orthorhombic Sc<sub>2</sub>TiO<sub>5</sub> in Cmc2<sub>1</sub>, temperature: 300, mass of: Ti, mass: 300.0
functional: Boltzmann equation in r2SCAN, with Ti's mass set to 300
average lattice thermal conductivity at 300 K (BTE, r2SCAN) with the atomic mass of one element changed: 6.72 W/(m K)
lattice thermal conductivity along the most conductive direction at 300 K (BTE, r2SCAN, atomic mass of one element changed): 8.87 W/(m K)
lattice thermal conductivity along the least conductive direction at 300 K (BTE, r2SCAN, one element's atomic mass modified): 5.06 W/(m K)
ratio of κ<sub>ph</sub> along the most conductive direction to that along the least conductive at 300 K with one element assigned a different mass (Boltzmann transport, r²SCAN meta-GGA): 1.75
isotopically pure average lattice thermal conductivity at 300 K (r2SCAN, BTE, one element's mass changed): 6.79 W/(m K)
r²SCAN BTE mode-averaged phonon linewidth normalized by frequency at 300 K with mass substitution on one element: 2.62 %

tetragonal CeOs<sub>4</sub>B<sub>4</sub> in P4<sub>2</sub>/n, temperature: 300, mass of: B, mass: 190.0
functional: Boltzmann equation in r2SCAN, with B's mass set to 190
remark: without scattering by electrons or spins
average lattice thermal conductivity at 300 K (BTE, r2SCAN) with the atomic mass of one element changed: 5.64 W/(m K)
lattice thermal conductivity along the most conductive direction at 300 K (BTE, r2SCAN, atomic mass of one element changed): 7.19 W/(m K)
lattice thermal conductivity along the least conductive direction at 300 K (BTE, r2SCAN, one element's atomic mass modified): 4.87 W/(m K)
ratio of κ<sub>ph</sub> along the most conductive direction to that along the least conductive at 300 K with one element assigned a different mass (Boltzmann transport, r²SCAN meta-GGA): 1.48
isotopically pure average lattice thermal conductivity at 300 K (r2SCAN, BTE, one element's mass changed): 5.88 W/(m K)
r2SCAN phonon thermal conductivity in the a direction at 300 K from Boltzmann transport theory with one element's mass artificially altered: 4.87 W/(m K)

rhombohedral ordered Mg<sub>0.5</sub>Hg<sub>0.5</sub>Te in R3m, temperature: 300, mass of: Mg, mass: 200.6
functional: Boltzmann equation in r2SCAN+rVV10, with Mg's mass set to 200.6
average lattice thermal conductivity at 300 K (BTE, r2SCAN) with the atomic mass of one element changed: 1.50 W/(m K)
lattice thermal conductivity along the most conductive direction at 300 K (BTE, r2SCAN, atomic mass of one element changed): 1.52 W/(m K)
lattice thermal conductivity along the least conductive direction at 300 K (BTE, r2SCAN, one element's atomic mass modified): 1.45 W/(m K)
ratio of κ<sub>ph</sub> along the most conductive direction to that along the least conductive at 300 K with one element assigned a different mass (Boltzmann transport, r²SCAN meta-GGA): 1.05
isotopically pure average lattice thermal conductivity at 300 K (r2SCAN, BTE, one element's mass changed): 1.52 W/(m K)
r²SCAN BTE mode-averaged phonon linewidth normalized by frequency at 300 K with mass substitution on one element: 4.20 %

Ta2O5 in Pmmn, temperature: 300, mass of: Ta, mass: 92.9
functional: Boltzmann equation in r2SCAN, with Ta's mass set to 92.9
average lattice thermal conductivity at 300 K (BTE, r2SCAN) with the atomic mass of one element changed: 11.29 W/(m K)
lattice thermal conductivity along the most conductive direction at 300 K (BTE, r2SCAN, atomic mass of one element changed): 16.76 W/(m K)
lattice thermal conductivity along the least conductive direction at 300 K (BTE, r2SCAN, one element's atomic mass modified): 5.88 W/(m K)
ratio of κ<sub>ph</sub> along the most conductive direction to that along the least conductive at 300 K with one element assigned a different mass (Boltzmann transport, r²SCAN meta-GGA): 2.85
isotopically pure average lattice thermal conductivity at 300 K (r2SCAN, BTE, one element's mass changed): 11.30 W/(m K)
r²SCAN BTE mode-averaged phonon linewidth normalized by frequency at 300 K with mass substitution on one element: 3.10 %

Mg2AlAsN4 in Pmn21, temperature: 300, mass of: As, mass: 31.0
functional: Boltzmann equation in r2SCAN, with As's mass set to 31
average lattice thermal conductivity at 300 K (BTE, r2SCAN) with the atomic mass of one element changed: 76.81 W/(m K)
lattice thermal conductivity along the most conductive direction at 300 K (BTE, r2SCAN, atomic mass of one element changed): 88.49 W/(m K)
lattice thermal conductivity along the least conductive direction at 300 K (BTE, r2SCAN, one element's atomic mass modified): 59.11 W/(m K)
ratio of κ<sub>ph</sub> along the most conductive direction to that along the least conductive at 300 K with one element assigned a different mass (Boltzmann transport, r²SCAN meta-GGA): 1.50
isotopically pure average lattice thermal conductivity at 300 K (r2SCAN, BTE, one element's mass changed): 80.90 W/(m K)
r²SCAN BTE mode-averaged phonon linewidth normalized by frequency at 300 K with mass substitution on one element: 0.38 %

defect chalcopyrite HgGa<sub>2</sub>Te<sub>4</sub> in I-4, temperature: 300, mass of: Hg, mass: 65.4
functional: Boltzmann equation in r2SCAN, with Hg's mass set to 65.4
average lattice thermal conductivity at 300 K (BTE, r2SCAN) with the atomic mass of one element changed: 2.99 W/(m K)
lattice thermal conductivity along the most conductive direction at 300 K (BTE, r2SCAN, atomic mass of one element changed): 3.35 W/(m K)
lattice thermal conductivity along the least conductive direction at 300 K (BTE, r2SCAN, one element's atomic mass modified): 2.81 W/(m K)
ratio of κ<sub>ph</sub> along the most conductive direction to that along the least conductive at 300 K with one element assigned a different mass (Boltzmann transport, r²SCAN meta-GGA): 1.19
isotopically pure average lattice thermal conductivity at 300 K (r2SCAN, BTE, one element's mass changed): 3.03 W/(m K)
r²SCAN BTE mode-averaged phonon linewidth normalized by frequency at 300 K with mass substitution on one element: 1.50 %

orthorhombic Mg<sub>2</sub>CdS<sub>3</sub> in Cmc2<sub>1</sub>, temperature: 300, mass of: Cd, mass: 200.6
functional: Boltzmann equation in r2SCAN+rVV10, with Cd's mass set to 200.6
average lattice thermal conductivity at 300 K (BTE, r2SCAN) with the atomic mass of one element changed: 7.13 W/(m K)
lattice thermal conductivity along the most conductive direction at 300 K (BTE, r2SCAN, atomic mass of one element changed): 8.11 W/(m K)
lattice thermal conductivity along the least conductive direction at 300 K (BTE, r2SCAN, one element's atomic mass modified): 6.48 W/(m K)
ratio of κ<sub>ph</sub> along the most conductive direction to that along the least conductive at 300 K with one element assigned a different mass (Boltzmann transport, r²SCAN meta-GGA): 1.25
isotopically pure average lattice thermal conductivity at 300 K (r2SCAN, BTE, one element's mass changed): 7.39 W/(m K)
r²SCAN BTE mode-averaged phonon linewidth normalized by frequency at 300 K with mass substitution on one element: 1.17 %

hexagonal LuGaO<sub>3</sub> in P6<sub>3</sub>cm, temperature: 300, mass of: Lu, mass: 70.0
functional: Boltzmann equation in r2SCAN, with Lu's mass set to 70
average lattice thermal conductivity at 300 K (BTE, r2SCAN) with the atomic mass of one element changed: 15.87 W/(m K)
lattice thermal conductivity along the most conductive direction at 300 K (BTE, r2SCAN, atomic mass of one element changed): 19.18 W/(m K)
lattice thermal conductivity along the least conductive direction at 300 K (BTE, r2SCAN, one element's atomic mass modified): 14.21 W/(m K)
ratio of κ<sub>ph</sub> along the most conductive direction to that along the least conductive at 300 K with one element assigned a different mass (Boltzmann transport, r²SCAN meta-GGA): 1.35
isotopically pure average lattice thermal conductivity at 300 K (r2SCAN, BTE, one element's mass changed): 15.92 W/(m K)
r²SCAN BTE mode-averaged phonon linewidth normalized by frequency at 300 K with mass substitution on one element: 1.87 %

rhombohedral CdInSbTe in R3m, temperature: 300, mass of: Cd, mass: 300.0
functional: Boltzmann equation in r2SCAN, with Cd's mass set to 300
average lattice thermal conductivity at 300 K (BTE, r2SCAN) with the atomic mass of one element changed: 4.47 W/(m K)
lattice thermal conductivity along the most conductive direction at 300 K (BTE, r2SCAN, atomic mass of one element changed): 4.91 W/(m K)
lattice thermal conductivity along the least conductive direction at 300 K (BTE, r2SCAN, one element's atomic mass modified): 3.60 W/(m K)
ratio of κ<sub>ph</sub> along the most conductive direction to that along the least conductive at 300 K with one element assigned a different mass (Boltzmann transport, r²SCAN meta-GGA): 1.36
isotopically pure average lattice thermal conductivity at 300 K (r2SCAN, BTE, one element's mass changed): 4.55 W/(m K)
r²SCAN BTE mode-averaged phonon linewidth normalized by frequency at 300 K with mass substitution on one element: 1.61 %

monoclinic Al<sub>4</sub>TiO<sub>8</sub> in C2/m, temperature: 300, mass of: Ti, mass: 12.0
functional: Boltzmann equation in r2SCAN, with Ti's mass set to 12
average lattice thermal conductivity at 300 K (BTE, r2SCAN) with the atomic mass of one element changed: 23.68 W/(m K)
lattice thermal conductivity along the most conductive direction at 300 K (BTE, r2SCAN, atomic mass of one element changed): 37.74 W/(m K)
lattice thermal conductivity along the least conductive direction at 300 K (BTE, r2SCAN, one element's atomic mass modified): 14.75 W/(m K)
ratio of κ<sub>ph</sub> along the most conductive direction to that along the least conductive at 300 K with one element assigned a different mass (Boltzmann transport, r²SCAN meta-GGA): 2.56
isotopically pure average lattice thermal conductivity at 300 K (r2SCAN, BTE, one element's mass changed): 23.72 W/(m K)
r²SCAN BTE mode-averaged phonon linewidth normalized by frequency at 300 K with mass substitution on one element: 1.20 %

monoclinic ZnSiO<sub>3</sub> pyroxene, temperature: 300, mass of: Zn, mass: 24.3
functional: Boltzmann equation in r2SCAN, with Zn's mass set to 24.3
average lattice thermal conductivity at 300 K (BTE, r2SCAN) with the atomic mass of one element changed: 4.34 W/(m K)
lattice thermal conductivity along the most conductive direction at 300 K (BTE, r2SCAN, atomic mass of one element changed): 7.53 W/(m K)
lattice thermal conductivity along the least conductive direction at 300 K (BTE, r2SCAN, one element's atomic mass modified): 2.61 W/(m K)
ratio of κ<sub>ph</sub> along the most conductive direction to that along the least conductive at 300 K with one element assigned a different mass (Boltzmann transport, r²SCAN meta-GGA): 2.88
isotopically pure average lattice thermal conductivity at 300 K (r2SCAN, BTE, one element's mass changed): 4.36 W/(m K)
r²SCAN BTE mode-averaged phonon linewidth normalized by frequency at 300 K with mass substitution on one element: 2.83 %

chalcopyrite CuAlSe<sub>2</sub> in I-42d, temperature: 300, mass of: Al, mass: 69.7
functional: Boltzmann equation in r2SCAN, with Al's mass set to 69.7
average lattice thermal conductivity at 300 K (BTE, r2SCAN) with the atomic mass of one element changed: 7.09 W/(m K)
lattice thermal conductivity along the most conductive direction at 300 K (BTE, r2SCAN, atomic mass of one element changed): 7.67 W/(m K)
lattice thermal conductivity along the least conductive direction at 300 K (BTE, r2SCAN, one element's atomic mass modified): 6.80 W/(m K)
ratio of κ<sub>ph</sub> along the most conductive direction to that along the least conductive at 300 K with one element assigned a different mass (Boltzmann transport, r²SCAN meta-GGA): 1.13
isotopically pure average lattice thermal conductivity at 300 K (r2SCAN, BTE, one element's mass changed): 7.13 W/(m K)
r²SCAN BTE mode-averaged phonon linewidth normalized by frequency at 300 K with mass substitution on one element: 1.78 %

orthorhombic Zr<sub>3</sub>WN<sub>6</sub> in Cmc2<sub>1</sub>, temperature: 300, mass of: N, mass: 28.0
functional: Boltzmann equation in r2SCAN, with N's mass set to 28
average lattice thermal conductivity at 300 K (BTE, r2SCAN) with the atomic mass of one element changed: 4.88 W/(m K)
lattice thermal conductivity along the most conductive direction at 300 K (BTE, r2SCAN, atomic mass of one element changed): 5.78 W/(m K)
lattice thermal conductivity along the least conductive direction at 300 K (BTE, r2SCAN, one element's atomic mass modified): 3.56 W/(m K)
ratio of κ<sub>ph</sub> along the most conductive direction to that along the least conductive at 300 K with one element assigned a different mass (Boltzmann transport, r²SCAN meta-GGA): 1.62
isotopically pure average lattice thermal conductivity at 300 K (r2SCAN, BTE, one element's mass changed): 4.91 W/(m K)
r²SCAN BTE mode-averaged phonon linewidth normalized by frequency at 300 K with mass substitution on one element: 1.60 %

wolframite InTaO<sub>4</sub>, temperature: 300, mass of: In, mass: 45.0
functional: Boltzmann equation in r2SCAN, with In's mass set to 45
average lattice thermal conductivity at 300 K (BTE, r2SCAN) with the atomic mass of one element changed: 12.35 W/(m K)
lattice thermal conductivity along the most conductive direction at 300 K (BTE, r2SCAN, atomic mass of one element changed): 15.82 W/(m K)
lattice thermal conductivity along the least conductive direction at 300 K (BTE, r2SCAN, one element's atomic mass modified): 9.10 W/(m K)
ratio of κ<sub>ph</sub> along the most conductive direction to that along the least conductive at 300 K with one element assigned a different mass (Boltzmann transport, r²SCAN meta-GGA): 1.74
isotopically pure average lattice thermal conductivity at 300 K (r2SCAN, BTE, one element's mass changed): 12.36 W/(m K)
r²SCAN BTE mode-averaged phonon linewidth normalized by frequency at 300 K with mass substitution on one element: 1.35 %

defect chalcopyrite ZnGa2S4 in I-4, temperature: 300, mass of: Zn, mass: 200.6
functional: Boltzmann equation in r2SCAN, with Zn's mass set to 200.6
average lattice thermal conductivity at 300 K (BTE, r2SCAN) with the atomic mass of one element changed: 9.49 W/(m K)
lattice thermal conductivity along the most conductive direction at 300 K (BTE, r2SCAN, atomic mass of one element changed): 9.91 W/(m K)
lattice thermal conductivity along the least conductive direction at 300 K (BTE, r2SCAN, one element's atomic mass modified): 9.28 W/(m K)
ratio of κ<sub>ph</sub> along the most conductive direction to that along the least conductive at 300 K with one element assigned a different mass (Boltzmann transport, r²SCAN meta-GGA): 1.07
isotopically pure average lattice thermal conductivity at 300 K (r2SCAN, BTE, one element's mass changed): 10.53 W/(m K)
r²SCAN BTE mode-averaged phonon linewidth normalized by frequency at 300 K with mass substitution on one element: 0.83 %

monoclinic GdS<sub>2</sub> in P2<sub>1</sub>/c, temperature: 300, mass of: Gd, mass: 32.1
functional: Boltzmann equation in r2SCAN, with Gd's mass set to 32.1
remark: without scattering by spins
average lattice thermal conductivity at 300 K (BTE, r2SCAN) with the atomic mass of one element changed: 4.67 W/(m K)
lattice thermal conductivity along the most conductive direction at 300 K (BTE, r2SCAN, atomic mass of one element changed): 4.90 W/(m K)
lattice thermal conductivity along the least conductive direction at 300 K (BTE, r2SCAN, one element's atomic mass modified): 4.27 W/(m K)
ratio of κ<sub>ph</sub> along the most conductive direction to that along the least conductive at 300 K with one element assigned a different mass (Boltzmann transport, r²SCAN meta-GGA): 1.15
isotopically pure average lattice thermal conductivity at 300 K (r2SCAN, BTE, one element's mass changed): 4.72 W/(m K)
r2SCAN phonon thermal conductivity in the a direction at 300 K from Boltzmann transport theory with one element's mass artificially altered: 4.85 W/(m K)

Li2ZnSiTe4 in I-42m, temperature: 300, mass of: Li, mass: 63.5
functional: Boltzmann equation in r2SCAN, with Li's mass set to 63.5
average lattice thermal conductivity at 300 K (BTE, r2SCAN) with the atomic mass of one element changed: 3.41 W/(m K)
lattice thermal conductivity along the most conductive direction at 300 K (BTE, r2SCAN, atomic mass of one element changed): 4.08 W/(m K)
lattice thermal conductivity along the least conductive direction at 300 K (BTE, r2SCAN, one element's atomic mass modified): 2.07 W/(m K)
ratio of κ<sub>ph</sub> along the most conductive direction to that along the least conductive at 300 K with one element assigned a different mass (Boltzmann transport, r²SCAN meta-GGA): 1.97
isotopically pure average lattice thermal conductivity at 300 K (r2SCAN, BTE, one element's mass changed): 3.52 W/(m K)
r²SCAN BTE mode-averaged phonon linewidth normalized by frequency at 300 K with mass substitution on one element: 1.32 %

Ca3Pb2Ga2SiO12 in I41/acd, temperature: 300, mass of: Pb, mass: 118.7
functional: Boltzmann equation in r2SCAN, with Pb's mass set to 118.7
average lattice thermal conductivity at 300 K (BTE, r2SCAN) with the atomic mass of one element changed: 3.91 W/(m K)
lattice thermal conductivity along the most conductive direction at 300 K (BTE, r2SCAN, atomic mass of one element changed): 4.40 W/(m K)
lattice thermal conductivity along the least conductive direction at 300 K (BTE, r2SCAN, one element's atomic mass modified): 3.66 W/(m K)
ratio of κ<sub>ph</sub> along the most conductive direction to that along the least conductive at 300 K with one element assigned a different mass (Boltzmann transport, r²SCAN meta-GGA): 1.20
isotopically pure average lattice thermal conductivity at 300 K (r2SCAN, BTE, one element's mass changed): 3.92 W/(m K)
r²SCAN BTE mode-averaged phonon linewidth normalized by frequency at 300 K with mass substitution on one element: 1.61 %

cubic ordered AlSb<sub>0.25</sub>As<sub>0.75</sub> in P-43m, temperature: 300, mass of: As, mass: 121.8
functional: Boltzmann equation in r2SCAN+rVV10, with As's mass set to 121.8
average lattice thermal conductivity at 300 K (BTE, r2SCAN) with the atomic mass of one element changed: 61.58 W/(m K)
lattice thermal conductivity along the most conductive direction at 300 K (BTE, r2SCAN, atomic mass of one element changed): 61.58 W/(m K)
lattice thermal conductivity along the least conductive direction at 300 K (BTE, r2SCAN, one element's atomic mass modified): 61.58 W/(m K)
ratio of κ<sub>ph</sub> along the most conductive direction to that along the least conductive at 300 K with one element assigned a different mass (Boltzmann transport, r²SCAN meta-GGA): 1.00
isotopically pure average lattice thermal conductivity at 300 K (r2SCAN, BTE, one element's mass changed): 62.64 W/(m K)
r²SCAN BTE mode-averaged phonon linewidth normalized by frequency at 300 K with mass substitution on one element: 0.20 %

rhombohedral ordered Mg<sub>0.8</sub>Zn<sub>0.2</sub>Se in R3m, temperature: 300, mass of: Se, mass: 127.6
functional: Boltzmann equation in r2SCAN+rVV10, with Se's mass set to 127.6
average lattice thermal conductivity at 300 K (BTE, r2SCAN) with the atomic mass of one element changed: 13.00 W/(m K)
lattice thermal conductivity along the most conductive direction at 300 K (BTE, r2SCAN, atomic mass of one element changed): 13.88 W/(m K)
lattice thermal conductivity along the least conductive direction at 300 K (BTE, r2SCAN, one element's atomic mass modified): 11.25 W/(m K)
ratio of κ<sub>ph</sub> along the most conductive direction to that along the least conductive at 300 K with one element assigned a different mass (Boltzmann transport, r²SCAN meta-GGA): 1.23
isotopically pure average lattice thermal conductivity at 300 K (r2SCAN, BTE, one element's mass changed): 13.98 W/(m K)
r²SCAN BTE mode-averaged phonon linewidth normalized by frequency at 300 K with mass substitution on one element: 0.74 %

monoclinic Cu<sub>2</sub>ZnGeTe<sub>2</sub>S<sub>2</sub> in C2, temperature: 300, mass of: S, mass: 79.0
functional: Boltzmann equation in r2SCAN+rVV10, with S's mass set to 79
average lattice thermal conductivity at 300 K (BTE, r2SCAN) with the atomic mass of one element changed: 6.17 W/(m K)
lattice thermal conductivity along the most conductive direction at 300 K (BTE, r2SCAN, atomic mass of one element changed): 6.42 W/(m K)
lattice thermal conductivity along the least conductive direction at 300 K (BTE, r2SCAN, one element's atomic mass modified): 5.93 W/(m K)
ratio of κ<sub>ph</sub> along the most conductive direction to that along the least conductive at 300 K with one element assigned a different mass (Boltzmann transport, r²SCAN meta-GGA): 1.08
isotopically pure average lattice thermal conductivity at 300 K (r2SCAN, BTE, one element's mass changed): 6.25 W/(m K)
r²SCAN BTE mode-averaged phonon linewidth normalized by frequency at 300 K with mass substitution on one element: 1.69 %

orthorhombic HfMoN<sub>2</sub> in Pnma, temperature: 300, mass of: Hf, mass: 88.9
functional: Boltzmann equation in r2SCAN, with Hf's mass set to 88.9
remark: without scattering by electrons; metallic, and in good metals electrons carry most of the heat; the lattice part leaves out scattering by electrons, so may be too high
average lattice thermal conductivity at 300 K (BTE, r2SCAN) with the atomic mass of one element changed: 15.93 W/(m K)
lattice thermal conductivity along the most conductive direction at 300 K (BTE, r2SCAN, atomic mass of one element changed): 21.22 W/(m K)
lattice thermal conductivity along the least conductive direction at 300 K (BTE, r2SCAN, one element's atomic mass modified): 13.08 W/(m K)
ratio of κ<sub>ph</sub> along the most conductive direction to that along the least conductive at 300 K with one element assigned a different mass (Boltzmann transport, r²SCAN meta-GGA): 1.62
isotopically pure average lattice thermal conductivity at 300 K (r2SCAN, BTE, one element's mass changed): 16.95 W/(m K)
r2SCAN phonon thermal conductivity in the a direction at 300 K from Boltzmann transport theory with one element's mass artificially altered: 13.50 W/(m K)

gamma-LiBO<sub>2</sub>, temperature: 300, mass of: Li, mass: 23.0
functional: Boltzmann equation in r2SCAN, with Li's mass set to 23
average lattice thermal conductivity at 300 K (BTE, r2SCAN) with the atomic mass of one element changed: 19.27 W/(m K)
lattice thermal conductivity along the most conductive direction at 300 K (BTE, r2SCAN, atomic mass of one element changed): 22.22 W/(m K)
lattice thermal conductivity along the least conductive direction at 300 K (BTE, r2SCAN, one element's atomic mass modified): 17.80 W/(m K)
ratio of κ<sub>ph</sub> along the most conductive direction to that along the least conductive at 300 K with one element assigned a different mass (Boltzmann transport, r²SCAN meta-GGA): 1.25
isotopically pure average lattice thermal conductivity at 300 K (r2SCAN, BTE, one element's mass changed): 20.18 W/(m K)
r²SCAN BTE mode-averaged phonon linewidth normalized by frequency at 300 K with mass substitution on one element: 1.38 %

chalcopyrite CuAlS<sub>2</sub>, temperature: 300, mass of: Al, mass: 63.5
functional: Boltzmann equation in r2SCAN, with Al's mass set to 63.5
average lattice thermal conductivity at 300 K (BTE, r2SCAN) with the atomic mass of one element changed: 9.28 W/(m K)
lattice thermal conductivity along the most conductive direction at 300 K (BTE, r2SCAN, atomic mass of one element changed): 9.53 W/(m K)
lattice thermal conductivity along the least conductive direction at 300 K (BTE, r2SCAN, one element's atomic mass modified): 9.16 W/(m K)
ratio of κ<sub>ph</sub> along the most conductive direction to that along the least conductive at 300 K with one element assigned a different mass (Boltzmann transport, r²SCAN meta-GGA): 1.04
isotopically pure average lattice thermal conductivity at 300 K (r2SCAN, BTE, one element's mass changed): 9.32 W/(m K)
r²SCAN BTE mode-averaged phonon linewidth normalized by frequency at 300 K with mass substitution on one element: 3.00 %